Calculated properties

Calculations on the reaction CH3CCH2* → CH3CCH* + H* on Ni/Si-terminated NiSi(010) (axes b < a < c) with harmonic transition-state theory on rev-vdW-DF2 (remark: this method missed its lab check on barriers) yield a base-10 logarithm of the forward reaction rate constant in s⁻¹ at 200 °C of 7.6, a base-10 logarithm of the forward reaction rate constant in s⁻¹ at 300 °C of 8.6, a base-10 logarithm of the forward reaction rate constant in s⁻¹ at 400 °C of 9.3 and a log10 of the site-normalized backward rate constant in s⁻¹ at unit coverages, 300 °C of 5.9.
Calculations on adsorbed HCOOH → adsorbed CHOH + adsorbed O on Ru(0001) bearing 1.3 adsorbed chd per nm² (1.59 nm² cell, chd: 1,3-cyclohexadiene) with harmonic transition-state theory on optB88-vdW//rev-vdW-DF2 (remark: the same calculation in rev-vdW-DF2 missed its lab check on clean surfaces' barriers; the search may have missed a lower arrangement of the layer) yield a base-10 logarithm of the forward reaction rate constant in s⁻¹ at 200 °C of 5.3, a base-10 logarithm of the forward reaction rate constant in s⁻¹ at 300 °C of 6.5 and a base-10 logarithm of the forward reaction rate constant in s⁻¹ at 400 °C of 7.4.
Calculations on In-site-doped In2O3 (Ia-3) with [Ti]/([Ti] + [In]) = 1.56% (4.8×10²⁰ cm⁻³) (periodic neutral impurity centers of point group 2, first coordination shell of 6 O, pristine r2SCAN lattice vectors, non-SOC calculation) with r²SCAN (remark: not checked against measurements; another form is close in energy, and other methods may prefer it) yield a number of free electrons donated by each dopant atom of 1.
With r2SCAN+rVV10, we obtain for one Ne atom on free-standing monolayer 1H-MoS2 with two S vacancies, one in each face and as close as they can be (at the transition state for passing through) (remark: bonds of the sheet break open) a harmonic wavenumber ν̃ of the highest-frequency guest mode (rigid membrane) of 362 cm⁻¹, a frozen-sheet ν̃_harm of the 2nd highest guest mode of 270 cm⁻¹ and an imaginary wavenumber of the unstable mode along the path with the membrane kept stationary of 224 cm⁻¹.
With transition-state theory on RPBE with rev-vdW-DF2's prefactor, we obtain for Bi/c-TaN(100) (single adatom, clean distorted surface) (remark: the same calculation in r2SCAN+rVV10 missed its lab check on barriers; the saddle is unconfirmed; a soft, vacancy-free slab, unlike the real crystal) an adatom hop rate per path along the second-easiest diffusion direction at 25 °C of 56000 s⁻¹, an adatom hop rate per path along the second-easiest diffusion direction at 100 °C of 1.6e+06 s⁻¹, an adatom hop rate per path along the second-easiest diffusion direction at 250 °C of 7e+07 s⁻¹ and an adatom hop rate per path along the second-easiest diffusion direction at 400 °C of 5.7e+08 s⁻¹.
With r²SCAN, we obtain for N on Si's site at the perfect 60° dislocation in Si (Fd-3m) (Burgers vector 1/2⟨110⟩, line along ⟨110⟩, glide plane (111), core structure: glide set, with a 5/7 ring and its core atoms paired along the line, one defect per 15.4 Å of line) a nearest-neighbor distance of N in bulk, q = 0 of 1.84 angstrom, a q_Löwdin(N), bulk, defect charge 0 of -0.86 e, a Hirshfeld magnetic moment of N in the bulk in charge state 0 of 0.07 Bohr magnetons and a relaxation volume Ω_rel in the bulk for charge state 0 of -18.7 Å3.
With r²SCAN, we obtain for a Zn atom (bonded to 4 O; to 5 O without the defect; 2.20 Å from the defect) at an O vacancy holding two H (charge +2; as one H on metal and a hydroxyl; the missing O was bonded to 2 In and 2 Zn; nearest metals In at 2.1 Å, In at 2.1 Å, Zn at 2.2 Å, Zn at 2.5 Å and Ga at 3.4 Å) in amorphous InGaZnO4 (cooled at 3 K/ps) (remark: not checked against measurements; a learned potential made the glass; without the cell's charged background, about 0.2 eV higher per unit of positive charge; with the core hole its sign may differ) a ΔEB(Zn 1s, initial state) with respect to the pristine-film Zn average of 0.58 eV and an initial-state contribution to the Zn 1s binding energy shift, referenced to the same atom with no defect present of 1.02 eV.
With r2SCAN+rVV10, we obtain for the removal of one surface atom as H2O(g) on TiO2-terminated tetragonal SrTiO3(001), initially clean, with 7.4 HF nm⁻² adsorbed (1.21 nm² slab cell) (remark: not checked against measurements; a rebuilt layer, which a real surface needn't reach; an upper bound) a lowest removal energy found among the sites, with any ligands supplied by the surface of 0.87 eV.
Calculations on t-phase HfO2 (P42/nmc) with 12.5% Sc (cation-site basis) and 3.12% compensating O vacancies (O-site basis) (coherent with the (001) plane of the polar phase at 0% biaxial strain, in its own most stable orientation, one SQS supercell (Hf28Sc4O62)) with HSE06 on r2SCAN+rVV10 geometries (remark: not checked against measurements; the tetragonal cell is distorted, and is tetragonal only on average) yield a calculated band gap (counting any defect levels) of 5.93 eV.
Calculations on a Li_Ga-Mg_Ga pair in wurtzite GaN (M_tot = 1 μ_B at q = -2, M_tot = 0 μ_B at q = -3) with r²SCAN (remark: the pair isn't bound at some charges; such values missed their lab check) yield a PL FWHM (0 K, hole capture, initial charge -3) of 0.31 eV.
With DD-PBE0 on HSE06 geometries, we obtain for an Al_Mg-Sc_Mg pair in MgO (Fm-3m) (charge +1, spin 1/2, about C2v symmetry, nucleus: Al with 6 O at 1.93 to 1.99 Å, part of the defect, 3.02 Å from the atom with the most spin) a ²⁷Al quadrupolar coupling constant of 2.44 MHz and a Voronoi spin population of the atom of 0.008 electrons.
With TASK, we obtain for an N vacancy with added H near the Si3N4/Si(001) interface (at a depth of 3.7 Å in amorphous Si3N4 from interface 1) (remark: one site in one model; one charge is only metastable; the passivant doesn't stay bonded at the defect; its depth differs with its charge; the same calculation in HSE06 missed its lab check) a defect level (+2/+1) above EV of silicon of -0.02 eV.
Calculations on the thermal ALD cycle WCl5 / purge / N2H4 / purge for W on W(110) (doses: 10 Pa for 2 s then 100 Pa for 10 s, with 5 s purges) with a mean-field microkinetic model on rev-vdW-DF2 (worse than guessing on published processes) (remark: this model missed its lab check; saturation is unsure, as dense layers rebuild the surface; no growth of W, with solid WCl3 favoured; that may be false, as this functional puts deposition too far uphill) yield a net areal density of W atoms added per cycle at 200 °C of 0.00 atoms/nm².
Calculations on the recoil ejection of N from the surface of initially clean TiN(100) with 8.4 O atoms added per nm² (nitrogen at a depth of 2.26 Å from the slab's highest atom, attached through 3 N–Ti bonds, recoiling perpendicularly outward, 0 K, 0.71 nm² cell) with r2SCAN molecular dynamics (remark: not checked against measurements) yield an outward E_kin of N after escape (estimate for 10.14 eV recoil) of 0.42 eV and an outward E_kin of N after escape (estimate for 10.7 eV recoil) of 0.59 eV.
With r2SCAN on HSE06 geometries, we obtain for a Hf_Al-Ti_Al pair in wurtzite AlN (charge +1, spin 1/2, about Cs symmetry, nucleus: Hf with 5 N at 2.01 to 2.90 Å, part of the defect, 3.15 Å from the atom with the most spin) a Voronoi spin population of the atom of 0.047 electrons.
With r2SCAN ΔSCF, we obtain for an O atom (neighbours Ga at 1.83 Å (which has 4 O), Ga at 1.92 Å (4 O), Ga at 1.96 Å (3 O); 3.3 Å from the defect) at an O vacancy (charge 0; the missing O was bonded to 3 In and 1 Ga; nearest metals Ga at 1.6 Å, In at 2.1 Å, In at 2.6 Å, In at 2.6 Å and Ga at 3.6 Å) in amorphous In-Ga oxide (In:Ga = 1:1) (remark: not checked against measurements; a learned potential made the glass) a ΔBE(O 1s) relative to the O mean in the defect-free film of 0.80 eV.
Calculations on K_Ga in α-Ga2O3 (R-3c) with HSE06 (remark: the host's gap may be too narrow) yield a (0/+1) charge transition level above the VBM of 1.10 eV, a donor ionization energy (0/+1) of 3.54 eV, an acceptor ionization energy (−1/0) of 1.50 eV, a (−1/0) charge transition level below the CBM of 3.14 eV, a (−2/−1) charge transition level above the VBM of 1.96 eV and a (−2/−1) charge transition level below the CBM of 2.68 eV.
With HSE06, we obtain for a N_As-H_i pair in zinc-blende GaAs (charge 0, spin 1/2, about C3v symmetry, nucleus: As with 4 Ga at 2.45 to 2.48 Å, 8.4 Å from the atom with the most spin, mean of 6 alike) (remark: the isotropic part lacks core polarization; in a test radical the isotropic part was over 25% off the all-electron value) an isotropic hyperfine coupling to arsenic-75 of 3.59 MHz and an axial component T of the As-75 hyperfine tensor (A∥ = a_iso + 2T) of 0.31 MHz.
With PBE0-D3(BJ)//ωB97X-D3(BJ), we obtain for the post-reaction complex of the gas-phase ligand exchange IrF6 + Al(N(CH3)2)3 → Ir(N(CH3)2)F5 + Al(N(CH3)2)2F (quartet PES) (remark: not checked against measurements; spin-contaminated; strong spin-orbit coupling is left out) a H_rel (298 K, separated reactants as zero) of -588.4 kJ mol⁻¹.
With B3LYP-D4/C-PCM with no outer waters, we obtain for [AsO(C6H4O2)(OH)]²⁻ in aqueous solution (trigonal pyramidal, singlet, ligand bound by 1 phenolic O; ligand, in any protonation state: catecholate) an arsenic–phenolic O bond length of 1.927 angstrom, an As–O(oxo) bond distance of 1.702 angstrom and an As–OOH distance of 1.846 angstrom.
With PBE0-D3(BJ)/SMD//B3LYP-D4, we obtain for the aqueous cleavage of the Sc-O bond of Sc(OH)F(H2O)-OSc(OH)2(H2O) (a cluster model of Sc2O3) by HF2⁻ (3 further explicit waters, etchant at 1 mol/L, a path on which the metal first binds the new group) (remark: this method missed its lab check; in ωB97M-V/SMD it lies below a neighboring minimum, so is no barrier from that side; includes the metal's uptake of water; the metal may hold too few waters; forms with a further bridge, which can be much lower, were left out) a relative free energy of TS3 (2 H transfers, 25 °C, isolated reactants = 0) of -89.3 kJ mol⁻¹.
With RPBE//rev-vdW-DF2, we obtain for the reaction SiH4* + Br* → SiH3* + HBr* on Si-terminated tetragonal MoSi2(112) precovered with 6.5 Br per nm² (1.24 nm² cell) (remark: not checked against measurements; the surface itself rearranges; the layer rearranges into a higher form than its reference, and a lower one may exist; the layer has a lower arrangement that the search missed) a reaction energy with each species adsorbed separately of 0.83 eV.
Calculations on a Si dangling bond (backed by three Si, a centre of the Pb family) near the interface of HfO2 on SiO2 on Si(110) (interface 4 (lower Si(110) face in contact with SiO2), 0.6 Å into the Si) with TASK (remark: one site in one model; one charge is only metastable; the same calculation in HSE06 failed its lab check) yield a defect level (+1/0) above EV of silicon of -0.34 eV.
Calculations on a shorted capacitor of tetragonal (P4mm) PbZr0.5Ti0.5O3 (001) between Ru(0001) electrodes (11 cation planes thick, ending in PbO, ordered alloy, hcp Ru strained to fit the film, single domain) with PBEsol on r2SCAN+rVV10 geometries (remark: not checked against measurements; an interface reacted) yield a normal component of the electric field within the film (negative if directed against the polarisation) of 2.6 MV/cm.
With HSE06 ΔSCF on r2SCAN+rVV10 geometries, we obtain for an N atom (in C12H30N3Ti; bonded to 2 C and Ti; one of 3 alike) of the adsorbed product of the step O-H* + Ti(NEt2)4 → O-Ti(NEt2)3* + HNEt2 on hydroxyl-covered anatase TiO2(001) with a terminal OH density of 4.7 × 10¹⁴ cm⁻² (surface coverage 0.78 nm⁻²) (remark: not checked against measurements; the real surface's full reconstruction is left out; the product may have lower forms) a core-level N 1s binding-energy shift (relative to N bonded to 2 C and Ti in gaseous Ti(NEt2)4) of 0.18 eV.
Calculations on t-phase Hf0.75Zr0.25O2 (P42/nmc) with 12.5% Y (cation-site basis) and 3.12% compensating O vacancies (O-site basis) (unstressed, disorder represented by a single Hf21Zr7Y4O62 quasirandom cell) with HSE06 on r2SCAN+rVV10 geometries (remark: not checked against measurements) yield a calculated band gap (counting any defect levels) of 5.87 eV.
Calculations on transition state 1 of the AlCl2(H2O)-NHAl(OH)2(H2O) + HF2⁻ reaction in water (Al–N scission, cluster model of AlN) (3 further explicit waters, etchant at 1 mol/L, a path on which the metal first binds the new group; at this point: Al-F forms) with ωB97M-V/SMD//B3LYP-D4 yield a Wiberg bond order between the central Al and the leaving N of 0.50, a partial charge on the central Al from IAO population analysis of 1.20 e, an IAO charge on the leaving N of -1.04 e and a Wiberg bond index of the forming Al–F bond of 0.13.
With r²SCAN, we obtain for a near-interface O vacancy complexed with 2 H atoms at a-SiO2/β-Ga2O3(-201) (1.0 Å deep, β-Ga2O3 side of interface 1) (remark: one site in one model; a metastable level in HSE06; includes a wider rearrangement of the stack; its depth differs with its charge; the same calculation in HSE06 missed its lab check) a (+1/0) CTL referenced to the VBM of β-Ga2O3 of 1.96 eV.
Calculations on zinc blende ZnO with Sc on 8.33% of the cation sites and compensating vacancies on 4.17% of the cation sites (stress-free, one quasi-random Zn42Sc4O48 cell) with LDA yield a cell length a of 4.492 angstrom.
Calculations on a wurtzite ZnO(0001) thin film sandwiched between RhAl(110) electrodes under short-circuit conditions (8 cation planes thick, CsCl-type RhAl strained to fit the film, abrupt single-domain model, at the interface that the polarization points toward) with r2SCAN+rVV10 (remark: not checked against measurements; the electrode is strained by up to 6.0%) yield an interplanar distance from the film's interfacial cation layer to the nearest electrode plane of 2.43 angstrom, an intralayer buckling of the electrode's 1st layer of 0.25 angstrom, a net Bader charge on the half of the electrode adjacent to the interface of -0.78 e/nm², an average Bader charge per O atom in the film's outermost O layer of -1.25 e and a maximum protrusion of film oxygen beyond the film's outermost cations of -0.68 angstrom.
With r2SCAN-D4/SMD//B3LYP-D4 with no outer waters, we obtain for the aqueous conversion of [Sb(H3SiO4)2(OH)(H2O)] (seesaw, singlet, ligand bound by 2 O, protonated at O ×6) to [Sb(H3SiO4)2(OH)] (trigonal pyramidal, singlet, ligand bound by 2 O, protonated at O ×6) (balanced by liquid water; ligand, in any protonation state: silicate) (remark: not checked against measurements) a ΔG° at 25 °C of 0.2 kJ mol⁻¹.
Calculations on Re_C in 4H-SiC (4H, Re_C(k), q = +1, 2 unpaired spins, relaxed off-center, no phonon–carrier scattering, n_def = 1×10²⁰ cm⁻³, orientational average) with PBEsol (partly with r2SCAN force constants) + T-matrix and Boltzmann transport (remark: the same calculation in r2SCAN missed its lab check on dopants that give free carriers; the defect's scattering is probably a little low; leaves out scattering by the defect's spin or reorientation; from a small supercell, whose images affect the defect strongly) yield a κL (300 K, defect IFC perturbation only) of 220 W/(m K).